We ran SevenNet-0 (machine-learned potential) on Ti5Ni3 (P4/mmm) and found that its lowest optical phonon at the zone centre (negative if imaginary) is 62.26 cm⁻¹.